| Crystal | Symmetry | Case | Method | Softest optical mode frequency at q = 0 (negative if unstable) [1/cm] |
|---|---|---|---|---|
| Ga$_2$Al$_2$Se$_3$S | No. 156 | under 6 GPa | PBE+D3(BJ) | 24.45 |